PbMg2SeTe2 [Cm] / HSE06@PBE / calculated band gap 1.72 eV
C₃GeSi₂ [P6₃mc] / HSEsol / calculated smallest direct gap 4.190 eV
KLaO₆Sn₂ [P4/mmm], +1% biaxial strain in the (110) plane / PBEsol+SOC / volume 13.5 Å³/atom
GaS, two-dimensional crystal, on the lattice of GaSe / PBE / electron affinity 4.75 eV